Simulation summary

## Co2NiPd2Si10 in Immm
PET-OMat-S (machine-learned potential) results
Hill-averaged shear modulus GH: 32.50 GPa
modulus of elasticity (Hill average): 90.64 GPa
highest zone-center phonon frequency of the computed cell: 374.7 cm⁻¹
mixing energy relative to Co2Ni3Si10 and Co2Pd3Si10 in the Immm structure: 0.636 meV per atom
VRH Poisson's ratio: 0.394
polycrystalline longitudinal sound velocity: 5.954 km s⁻¹

## trigonal CO2Zr6 in No. 162
SevenNet-0 (machine-learned potential) results
Hill-averaged shear modulus GH: 17.66 GPa
modulus of elasticity (Hill average): 50.91 GPa
C11: 207.2 GPa
C12: 123.5 GPa
C13: 118.3 GPa
C33: 173.2 GPa